Crystal; Symmetry; Case; Theory; Remark; Substitution energy [eV]
CSi7; P-4m2; B atom occupying a Si lattice site (B_Si) (site 2 of 4), site fraction 1/28; DFT-r2SCAN; -; 1.60
Ag4Ti; C2/m; W atom occupying a Ti lattice site (W_Ti), site fraction 1/6; DFT-PBEsol; -; 3.30
InZnHf4C2; P-6m2; Ge atom occupying an In lattice site (Ge_In), site fraction 1/4; DFT-HSE06; -; -0.19
orthorhombic-II HfO2; -; Ru atom occupying a Hf lattice site (Ru_Hf), site fraction 1/8; DFT-PBEsol; -; 9.31
Pd2V3; I4/mmm; W atom occupying a vanadium lattice site (W_V) (13-fold site), site fraction 1/15; r2SCAN-L; doubtful: it includes the strain energy of another functional's geometry; 0.53
LaLiGe2; Pnma; As atom occupying a Ge lattice site (As_Ge) (4-fold site), site fraction 1/16; DFT-PBEsol; -; -0.26
ordered LaPd2Ga1.5Al0.5; C222; Cu atom occupying a Pd lattice site (Cu_Pd) (site 1 of 3), site fraction 1/12; DFT-r2SCAN; -; 0.99
SnSr2O4; Cmce; Cd atom occupying a Sn lattice site (Cd_Sn), site fraction 1/4; DFT-HSE06; doubtful; 6.25
Ir2BaBP; I4mm; Ga atom occupying a B lattice site (Ga_B), site fraction 1/5; DFT (LDA); doubtful: it includes the strain energy of another functional's geometry; -0.28
ZrNbRuC; P-6m2; W substituting for Nb, 1 in 8; r2SCAN+SOC; doubtful: it includes the strain energy of another functional's geometry; 0.94
Bi2Si3O9; P63/m; Ru atom occupying a Bi lattice site (Ru_Bi), site fraction 1/4; optPBE-vdW; -; 3.85
Al2InSc3N6; Pm; Ti atom occupying a Sc lattice site (Ti_Sc) (site 2 of 3), site fraction 1/6; DFT-HSE06; doubtful: it includes the strain energy of another functional's geometry; 1.36